Q: What does HSE06 give for monoclinic Mg5Cd2O7 (space group C2/m) (ε_biax = -2% in the (001) plane)?
A: The calculated E_g (direct) is 4.229 eV.